beta-NiB₄O₇, absolute temperature 300 K / r2SCAN+U / lattice thermal conductivity κL: 36 W/(m K) / isotopically pure lattice thermal conductivity: 37 W/(m K) / lattice contribution to the thermal conductivity with 100 nm grains: 16 W/(m K) / lattice thermal diffusivity (D_lat): 13 mm²/s / ρc_v: 2.76 MJ/(m³ K) / anharmonic linewidth/frequency (heat-capacity-weighted, %): 0.58
pyrite-type osmium disulfide in Pa3̄, electrons / HSE06+SOC / (S²σ/τ)_max at T = 300 K: 2.1 ×10¹⁰ W/(m K² s) / (S²σ/τ)_max at T = 600 K: 5.8 ×10¹⁰ W/(m K² s) / (S²σ/τ)_max at T = 900 K: 10 ×10¹⁰ W/(m K² s)